the reaction RuF2* + H* → RuF* + HF* on Al/Ru-terminated RuAl(110) / rev-vdW-DF2 (remark: the saddle is only one stage's, and another may be higher; DFT didn't follow the whole path) / transition-state Ru–F bond length for the bond being broken: 2.15 Å / F-H bond length in the transition state (forming bond): 1.23 Å / magnitude of the imaginary frequency at the transition state in the rigid-slab approximation: 994 1/cm / q_Bader(ads) at the TS: -1.29 e / ZPVE correction to the forward barrier height: -0.05 eV